DFT results

1. rhombohedral AgCl$_{6}$NaSn$_{2}$ (#146): PET-MAD-S 1.6 (machine-learned potential) volume per atom 29.4 Å³/atom
2. RuGa2 (Fddd), at 1.5 GPa: PET-OMat-S (machine-learned potential) (remark: without LO-TO splitting) highest optical phonon frequency at Γ 280 1/cm